First-principles data

Formula & Symmetry & Method & Average electron effective mass [m0] \\
\hline
ZrSiC$_2$ & P6$_3$mc & DFT (r2SCAN) & 0.25 \\